Calculated properties

Compound  Symmetry  Theory  Remark  Result
cubic La6YSe8  Fm-3m, No. 225  PET-OMat-S (machine-learned potential)  -  K_0 58 GPa
tetragonal Ti3Fe2Pt  P4/mmm, No. 123  EAM (force field)  doubtful: it relaxed to a cell whose proportions differ from the given one's by over 8%  K_0 142 GPa
BaAgNiAl5  Imm2  PET-OMat-S (machine-learned potential)  without LO-TO splitting  highest-frequency Γ mode without LO–TO splitting 398 cm⁻¹
cubic beryllium peroxide (BeO2)  Pa-3, No. 205  HSE12s  doubtful  hole effective mass (harmonic mean over directions) 1.023 mₑ
trigonal Pb4Si7C  P3m1, No. 156  PBEsol  -  average DOS within approximately ±0.4 eV of the Fermi level 0.231 states/eV per atom
cubic ScAuPd4  F-43m, No. 216  PET-OMat-S (machine-learned potential)  -  polycrystalline shear modulus in the Voigt-Reuss-Hill approximation 52.00 GPa; Hill-averaged Young's modulus 138.7 GPa; C11 194.5 GPa; C12 111.8 GPa; C44 60.59 GPa; VRH Poisson's ratio 0.334
rhombohedral ordered Sn0.5Si0.5Pb6  R3m, No. 160  r2SCAN  -  V/N 39.8 Å3/atom
tetragonal Sn8GeC7  P-4, No. 81  r2SCAN  -  density ρ 5.512 g/cm³; mean distance to the closest neighbouring atom 2.000 Å; unit-cell edge length a 5.318 Å; c 11.79 Å; mean C-site bond distance (CN = 4) 2.129 Å